{"formula": "amorphous InGaZnO4", "case": "O atom (bonded to 1 In, 1 Ga and 1 Zn; 3.70 Å from the defect) at interstitial H (charge -1; as a hydroxyl; nearest metals Ga at 2.3 Å, Ga at 2.4 Å, Zn at 2.4 Å, In at 2.6 Å and Zn at 2.7 Å)", "xc": "r2SCAN meta-GGA", "remark": "not checked against measurements; a learned potential made the glass; it may ionize in a larger cell; metals trap two of the electrons, and in HSE06 such forms are almost never as stable as charge +1; includes a lasting rearrangement of the glass; without the cell's charged background, about 0.2 eV higher per unit of positive charge; with the core hole its sign may differ", "ΔEB(O 1s, initial state) with respect to the pristine-film O average [eV]": -0.98, "O 1s binding energy shift in the initial-state approximation, relative to the same atom without the defect [eV]": -0.10}
{"formula": "clean (100) surface of TiN", "case": "reaction MoOCl4 → MoOCl3* + Cl* at a full inhibitor layer of acetylacetone (enol) (bound by Hacac → C5H7O2* + ½ H2; 3.4 per nm²), lateral cell area: 1.78 nm²", "xc": "r2SCAN+rVV10", "remark": "its electronic state is in doubt", "transition-state Bader charge of the reacting Ti atom [e]": 1.91, "transition-state Bader charge of the reacting Mo atom [e]": 2.08, "transition-state Bader charge of the reacting Cl atom [e]": -0.73}
{"formula": "single Pt atom on freestanding pristine monolayer ZrS2 in the 1T phase", "case": "as adsorbed", "xc": "r2SCAN+rVV10", "net atomic charge of Pt from Bader analysis [e]": -0.16, "Hirshfeld spin moment of Pt [Bohr magnetons]": 0.00, "total magnetic moment [Bohr magnetons]": 0, "d_min(Pt–S) [Å]": 2.32, "d_min(Pt–Zr) [Å]": 2.86}
{"formula": "rutile TiO2", "case": "(100) film strained 25% of the way to the lattice of IrO2, space group P42/mnm, the ideal rutile cell's axes", "xc": "PBEsol on r2SCAN+rVV10 geometries", "remark": "this method missed its lab check; its symmetry isn't settled", "electronic contribution to the permittivity along a": 7.58, "ε^∞_bb": 7.57, "ε^∞_cc": 8.89}
{"formula": "titanium monosilicide", "sg": "Pnma, No. 62", "case": "off-center F_Ti", "xc": "DFT (PBEsol)", "remark": "not checked against measurements", "E_f − E_f,min for F sites, Ti-rich limit bounded by zero native defect formation energy [eV]": 5.38, "E_f − E_f,min for F sites, Si-rich limit bounded by zero native defect formation energy [eV]": 0.00, "E_f − E_f,min for F sites at mid-range chemical potentials [eV]": 2.05}
{"formula": "interstitial H in non-crystalline Ga-Zn oxide of metal ratio Ga:Zn = 5:1", "case": "174-atom model no. 5", "xc": "DD-PBE0 + transition-state theory with r2SCAN prefactors", "remark": "a learned potential made the glass; the activation energy is too high, to judge by measurements", "activation energy Ea for diffusion of the defect with charge +1 between 100 and 400 °C [eV]": 1.11, "log10 D0 (cm²/s), q = +1, 100–400 °C": -2.1}
{"formula": "reaction Mo(N(CH3)2)4* → Mo(N(CH3)2)3* + N(CH3)2* on Si-terminated tetragonal MoSi2(112) precovered with 15.7 Si per nm²", "case": "simulation cell of 1.65 nm² in the surface plane", "xc": "harmonic transition-state theory on optB88-vdW//rev-vdW-DF2", "remark": "the same calculation in rev-vdW-DF2 missed its lab check on clean surfaces' barriers; the barrier may be too high, as the path starts above the reactants' lowest state; the search may have missed a lower arrangement of the layer; the layer is metastable", "common logarithm of the reaction probability per molecule striking the surface from the gas at 300 °C": 0.0}
{"formula": "dissociative attachment process e + TiHF → H + TiF⁻ in the gas phase", "xc": "CCSD(T)//ωB97X-D3(BJ)", "remark": "not checked against measurements", "0 K thermochemical threshold energy [eV]": 1.81}
{"formula": "Ir", "sg": "Fm-3m", "case": "Pb on Ir's site at the top of the slip by 1/6[11-2] on (111)", "xc": "r2SCAN meta-GGA", "remark": "not checked against measurements", "segregation energy at the site closest to the fault plane (negative = bound) [eV]": -0.466, "change in fault energy per 1% of sites, estimated for a dilute random solid solution [mJ/m²]": -24.3}
{"formula": "β-Si3N4(0001) with 6.0 NH2 and 6.0 NH per nm²", "case": "reaction N-H* + Sn(NMe2)4 → N-Sn(NMe2)3* + HNMe2 (first ligand exchange), 1.50 nm² cell", "xc": "RPBE//r2SCAN+rVV10", "remark": "not checked against measurements", "E_ads of the unreacted molecule (negative = bound) [eV]": 0.46, "overall reaction energy, from separated reactants to separated products [eV]": 0.40, "E_rxn at the most stable site found (separated products vs. separated reactants) [eV]": 0.30, "pre-desorption reaction energy, from separated reactants to adsorbed products [eV]": 1.87}
{"formula": "gas-phase DEA channel SiF4(py) + e⁻ → SiF4⁻ + py", "case": "py: pyridine", "xc": "ωB97M-V//ωB97X-D3(BJ)", "remark": "not checked against measurements", "0 K thermochemical threshold energy [eV]": 0.76}
{"formula": "wurtzite GaN", "sg": "P63mc", "case": "B on Ga's site next to a vacancy of Ga, net spin 1 μB at charge +2 and 0 μB at charge +1, in a metastable form at charge +1", "xc": "DD-r2SCAN", "remark": "the same atoms are lower as another defect; the spin is unsure; may be a broken-symmetry spin state", "mass-weighted atomic displacement between the relaxed +2 and +1 charge states [amu^½ Å]": 1.98, "max. atomic displacement, +2/+1 [Å]": 0.20}
{"formula": "hydroxylated monoclinic ZrO2 (-111) surface with a bridging OH density of 4.5 nm⁻²", "case": "tetrakis(dimethylamido)hafnium adsorbed on a full inhibitor layer of butanal (bound by butanal + H* → C4H9O*; 3.0 per nm²), less one molecule per cell,, 1.33 nm² surface unit cell, gas-phase pressure of 10 Pa", "xc": "transition-state theory on ωB97M-V//r2SCAN+rVV10", "remark": "not checked against measurements; with estimated vibrations", "log10(equilibrium coverage) of the molecularly adsorbed species at 250 °C, as a fraction of sites and with reactions neglected": 0.0}
{"formula": "OH⁻-mediated Ge–Si bond scission in the SiGe model cluster GeH(SiH3)F-SiH3 in water", "case": "with 3 extra explicit water molecules and 1 M etchant, via an associative route", "xc": "r2SCAN-D4/SMD//B3LYP-D4", "remark": "this method missed its lab check; rough, as its top isn't a saddle; a lower path may exist; ωB97M-V's barriers for Ge and SiGe are far above those from measured etch rates", "activation free energy at 25 °C (largest rise from the reactants or any earlier minimum) [kJ/mol]": 155.9, "log10 of the per-bond transition state theory rate in s⁻¹ at 25 °C in 1 M etchant": -14.5}
{"formula": "reactant complex of the gas-phase reaction Hf(N(CH3)2)3Cp + SiH3OH → Hf(N(CH3)2)3(OSiH3) + CpH", "case": "singlet; second reactant: a molecular model of a lone silanol, in its smallest model; surface modeled: silica", "xc": "ωB97X-D3(BJ)", "Hf-C bond length (bond that breaks during the reaction) [Å]": 2.50, "Hf–C Mayer BO (bond cleaved in the reaction)": 1.76, "H-O bond length (bond that breaks during the reaction) [Å]": 0.96, "H–O Mayer BO (bond cleaved in the reaction)": 0.93, "Hf-O bond distance (bond that forms during the reaction) [Å]": 2.26, "bond order (Mayer) of the Hf–O bond formed on going from reactants to products": 0.37}
{"formula": "pristine Rh(111) surface", "case": "reaction MoF6 → MoF5* + F* (dissociative adsorption), 0.99 nm² slab cell", "xc": "r2SCAN+rVV10", "remark": "r2SCAN+rVV10's magnetism here may be an artefact", "ZPE contribution to the surface reaction barrier Ea, referenced to the adsorbed reactant [eV]": -0.01, "ZPE contribution to the saddle-point energy relative to the separated reactants [eV]": -0.03, "zero-point energy correction to the adsorption energy before reaction [eV]": -0.03, "zero-point energy correction to the reaction energy from the separated reactants to the product [eV]": -0.03}
{"formula": "non-crystalline HfO2 layer over a non-crystalline InGaZn4O7 underlayer", "case": "O atom (bonded to 3 Zn at 1.91 to 2.07 Å and 1 Ga at 1.94 Å; 2.8 Å into the amorphous InGaZn4O7 from the interface) in a stack", "xc": "PBEsol ΔSCF on HSE06 geometries", "remark": "atoms' shifts narrowly missed their lab check; one small model of the interface", "O 1s XPS peak shift towards higher binding energy from the average position inside the amorphous InGaZn4O7 [eV]": -0.09, "initial-state O 1s core-level shift with respect to the average line position inside the a-InGaZn4O7 [eV]": -0.26, "O 1s final-state shift vs. the mean BE inside the a-InGaZn4O7 layer [eV]": 0.17}
{"formula": "the reaction SiH3SiH2SiH2* → SiH3SiH2* + SiH2* on Si-terminated Mo5Si3(110)", "xc": "harmonic transition-state theory on r2SCAN+rVV10//rev-vdW-DF2", "remark": "the same calculation in rev-vdW-DF2 missed its lab check on barriers", "log10 of the reverse rate constant in s⁻¹ at 300 °C, per site at unit coverages": 3.8}
{"formula": "the reaction SiH3N(CH3)2* → N(CH3)2* + SiH3* on Co/Si-terminated CoSi(100)", "xc": "harmonic transition-state theory on r2SCAN+rVV10//rev-vdW-DF2", "remark": "the same calculation in rev-vdW-DF2 missed its lab check on barriers; it probably has a faster way to split; the slab's lower magnetic state isn't used", "log10 kf(200 °C) in s⁻¹": 1.3, "log10 kf(300 °C) in s⁻¹": 3.3, "log10 kf(400 °C) in s⁻¹": 4.7, "log10 of the reverse rate constant in s⁻¹ at 300 °C, per site at unit coverages": 2.6, "common logarithm of the reaction probability per molecule striking the surface from the gas at 300 °C": 0.0}
{"formula": "fluorine-passivated α-Al2O3(0001) with 10.2 fluorine atoms per nm²", "case": "reaction Al* + 3 F* + 2 SiBr4(g) → Al vacancy + AlFBr2(g) + 2 SiFBr3(g) at a top Al atom (originally bonded to 3 F and 3 O), 1.37 nm² supercell with the surface rebuilt", "xc": "r2SCAN+rVV10", "remark": "this method missed its lab check on which materials etch; the starting site has a lower form; the surface has many rebuilt forms, and lower ones may exist", "overall reaction energy per removed atom [eV]": 4.07}
{"formula": "Pca2₁ Hf0.5Zr0.5O2 with 6.25% Gd on cation sites, compensated by vacancies on 1.56% of O sites", "case": "zero external stress, one Hf15Zr15Gd2O63 SQS supercell, one domain, index 1 for the long axis and 3 for the polar axis, pointing along P relative to fluorite", "xc": "HSE06 hybrid DFT", "remark": "not checked against measurements", "piezoelectric modulus e33 [C m⁻²]": -1.27, "piezoelectric modulus e31 [C m⁻²]": -1.67, "piezoelectric modulus e32 [C m⁻²]": -1.53, "piezoelectric modulus e15 [C m⁻²]": -0.28, "piezoelectric modulus e24 [C m⁻²]": 0.56}
{"formula": "elemental silicon", "sg": "Fd-3m, No. 227", "case": "negative Frank partial dislocation, Burgers vector 1/3⟨111⟩, line along ⟨110⟩, fault plane (111), core structure: 5/7 ring, with every atom fourfold, dipole array with cores 16 Å apart", "xc": "dielectric-dependent r2SCAN hybrid on r2SCAN geometries", "remark": "not checked against measurements", "E_core + Eel + ESF per unit length of dislocation [eV/Å]": 1.164}
{"formula": "5-coordinate surface site on α-AlF3(01-12)", "case": "ligand transfer F* + Sn(acac)2 → acac* + SnF(acac), which hands acac to a top Al atom (originally bonded to 5 F), lateral cell area of 1.92 nm²", "xc": "HSE06-D3(BJ)//r2SCAN+rVV10", "remark": "not checked against measurements", "net reaction energy including product desorption, relative to the separated reactants [eV]": -1.47, "energy of the adsorbed product state with respect to the separated reactants [eV]": -2.47, "desorption energy of the volatile product [eV]": 1.00}
{"formula": "α-cristobalite SiO2(101) with 4.9 F per nm²", "case": "surface Si atom (bonded to F and 3 O; 1.4 Å below the surface's top heavy atom; one of 4 alike)", "xc": "HSE06 ΔSCF on r2SCAN+rVV10 geometries", "remark": "its lab check passed, but had no case like this", "Si 2p3/2 binding energy (referenced to the vacuum level, calibrated to one measured line) [eV]": 110.09, "Si 2p3/2 core-level shift with respect to the substrate line [eV]": 0.24}
{"formula": "process Mo(NH2)Cl4(a) → Mo(HCl)(NH)Cl3(a) on a β-Mo2N(001) slab terminated by Mo/N", "xc": "harmonic transition-state theory on r2SCAN+rVV10//rev-vdW-DF2", "remark": "the same calculation in rev-vdW-DF2 missed its lab check on barriers", "lg(k_rev/s⁻¹) at 300 °C": 9.9}
{"formula": "gas-phase dissociative electron attachment e⁻ + InMe3 → InMe2 + CH3⁻", "xc": "r2SCAN-D4//ωB97X-D3(BJ)", "remark": "not checked against measurements", "0 K thermochemical threshold energy [eV]": 2.55}
{"formula": "gas-phase reaction SnH3(NiPr2) → SnH2 + HNiPr2", "xc": "transition-state theory on ωB97M(2)//PBE0-D3(BJ)", "remark": "not checked against measurements", "base-10 logarithm of the high-pressure limiting rate constant (in s⁻¹) at 200 °C": -7.3, "base-10 logarithm of the high-pressure limiting rate constant (in s⁻¹) at 300 °C": -3.7, "base-10 logarithm of the high-pressure limiting rate constant (in s⁻¹) at 400 °C": -1.1}
{"formula": "aqueous cleavage of the Ge-Si bond of GeH-Si at a corner of a ten-atom cage cut from silicon and capped with H, as on a (111) face, with Si elsewhere (a cluster model of SiGe) by HF2⁻", "case": "adduct-free direct pathway, 1 M etchant, 3 added explicit waters", "xc": "ωB97M-V/C-PCM//B3LYP-D4", "remark": "this method missed its lab check; ωB97M-V's barriers for Ge and SiGe are far above those from measured etch rates", "activation free energy at 25 °C (largest rise from the reactants or any earlier minimum) [kJ/mol]": 177.0, "log10 of the per-bond transition state theory rate in s⁻¹ at 25 °C in 1 M etchant": -18.2}
{"formula": "the reaction CH3C(O)CHC(CH2)O* + O* → CH2C(O)CHC(CH2)O* + OH* on Ru(10-11)", "xc": "harmonic transition-state theory on rev-vdW-DF2", "remark": "this method missed its lab check on barriers", "log10 of the forward reaction rate per site in s⁻¹ at unit coverages and 200 °C": 3.3, "log10 of the forward reaction rate per site in s⁻¹ at unit coverages and 300 °C": 4.9, "log10 of the forward reaction rate per site in s⁻¹ at unit coverages and 400 °C": 6.1, "log10 of the reverse rate constant in s⁻¹ at 300 °C, per site at unit coverages": 5.8}
{"formula": "ordered Mg0.5Zn0.5O", "sg": "Pmc2_1, No. 26", "case": "arsenic substitutional on zinc, ordered alloy", "xc": "HSE06 hybrid DFT", "remark": "this charge state isn't settled", "shortest As–O separation, defect charge +3 [Å]": 1.70, "Δr(As) from the lattice site, q = +3 [Å]": 0.03, "shortest As–O separation, defect charge +1 [Å]": 1.81, "Δr(As) from the lattice site, q = +1 [Å]": 0.04}
{"formula": "SnO2 (P42/mnm) with W on 4.17% of the Sn sites (1.1×10²¹ cm⁻³)", "case": "periodic array of neutral dopants, at the undoped r2SCAN lattice, no spin-orbit coupling", "xc": "HSE06 on r2SCAN geometries", "remark": "not checked against measurements; one dopant per cell can't show mixed charge states; dopant states pin the Fermi level, so the carrier count is an estimate", "number of delocalised electrons contributed per dopant": 0.69}
{"formula": "perovskite SrTiO3 with 2 Ta for Ti and 1 Sr vacancy in 4 formula units", "case": "lowest arrangement found, stress-free, space group C2", "xc": "r2SCAN+rVV10", "remark": "not checked against measurements; its symmetry isn't settled", "average bond length dav of Sr [Å]": 2.741, "shortest Sr bond length [Å]": 2.646, "Sr-site ECoN": 11.6, "max. Sr displacement from ideal site [Å]": 0.03, "average bond length dav of Ti [Å]": 1.952, "shortest Ti bond length [Å]": 1.929}